DFT results

We ran RPBE on r²SCAN+rVV10 geometries on a ferroelectric Pca2_1 Hf0.5Zr0.5O2(111) film sandwiched between Ru(0001) electrodes under short-circuit conditions (6 cation planes thick, ordered alloy, hcp Ru strained to fit the film, abrupt single-domain model, polarization counted from cubic fluorite, with 1/2 O added and 1/2 H added for each outermost cation at its top interface, polarized away from the top interface) (remark: not checked against measurements) and found that its out-of-plane electric field in the film (negative when opposite to the polarization) is -1.5 MV/cm.
When the reaction O-H* + hexyne → O-(hexyne·H)* (hexyne = 3-hexyne) on methylated a-SiO2 representing SiOCH, with surface densities of 2.8 nm⁻² for Si-CH3 and 1.4 nm⁻² for OH (in-plane cell area 1.45 nm², pressure of the gas 10 Pa) is calculated with transition-state theory on r²SCAN+rVV10 (remark: this method missed its lab check on sticking probabilities; one patch of a glass that a learned potential made; the slab may have a lower form), the Arrhenius activation energy at 250 °C, relative to the adsorbed state is 1.89 eV, the log10(A / s⁻¹) for the reaction from the adsorbed state at 250 °C is 11.5, the decadic logarithm of the rate coefficient in s⁻¹ for reaction out of the adsorbed state at 250 °C is -6.7, the common logarithm of the rate coefficient for the reverse process (per second) at 250 °C is -12.7 and the log10 of the probability of reaction per gas-surface collision at 250 °C is -17.0.